DFT results

HSE06 hybrid DFT run on Zn₂Ge₂P₃Bi in C2 finished: formation energy = -0.11 eV atom⁻¹
PET-OMat-S (machine-learned potential) run on B2Ga2Al3As7 in R3m finished: formation energy = -0.13 eV atom⁻¹
r2SCAN meta-GGA run on HfTi₂Si₆ in C222 finished: atomic volume = 14.7 A^3/atom
DFT (PBEsol) run on CaAuAs in I4₁md finished: formation energy = -0.81 eV atom⁻¹
optB88-vdW run on Sc₂PN in P4/mmm, under 1.5 GPa pressure finished: theoretical band-gap energy = 0.00 eV
DFT-LDA run on RhAl₆Ge₂ in P-62m finished: formation energy = -0.30 eV atom⁻¹
r2SCAN+rVV10 run on PbSbTe₃ in P2₁/m finished: atomic volume = 32.9 A^3/atom
HSEsol run on SrMg2Bi2 in P-3m1 finished: theoretical band-gap energy = 1.04 eV
DFT-LDA run on TaHf₂W₃ in P4/mmm, at the lattice parameters of TaNb₂W₃ finished: theoretical band-gap energy = 0.00 eV
r2SCAN meta-GGA run on ZnBe4SSe4 in I-4m2 finished: lowest zone-centre optic mode frequency (negative when imaginary) = 72.58 1/cm
r2SCAN meta-GGA run on AgCu₂AsTe₄ in I-42m (remark: without LO-TO splitting) finished: highest phonon wavenumber at q = 0 (without LO–TO splitting) = 195 1/cm
r2SCAN meta-GGA run on BaB₂SnO₆ in R-3, (0001) in-plane biaxial strain of -1% (remark: without LO-TO splitting) finished: highest phonon wavenumber at q = 0 (without LO–TO splitting) = 1250 1/cm